First-principles data

formula	symmetry	system	method	remark	ionization potential [eV]	lab value
Sc2InN3	-	thin (001)-oriented layer, parent-cubic {110} orientation, thickness of about 10 Å, with replacement of the outermost scandium by yttrium	PBE	-	2.82	-
AlGaSeS	-	atomically thin sheet	PBE+D3	doubtful	5.51	-
rhombohedral Mg2CdZnS4	R-3m, #166	(11-20) facet, 5.5-Å-thick slab	LAK	-	4.81	-
2H-GaP	-	(10-10) facet, 6.6-Å-thick slab	PBE+D3(BJ)	-	5.26	GaP (F-43m): ionisation energy 5.86 eV